Calculations on LaAg(CO3)2 (space group C2/c) with DFT-r2SCAN yield a C 2p electron count per atom (filled states) of 1.4, a VBM-referenced center of mass of the occupied C 2p partial DOS of -6.51 eV, an O 2p electron count per atom (filled states) of 4.7 and a VBM-referenced center of mass of the occupied O 2p partial DOS of -3.71 eV. Calculations on Mg5Zn4Al4 (space group I4/m) with DFT-r2SCAN yield a Zn 3d electron count per atom (filled states) of 10, an occupied Zn 3d band centre relative to EF of -7.87 eV, an Al 3p electron count per atom (filled states) of 2.9 and an occupied Al 3p band centre relative to EF of -3.89 eV.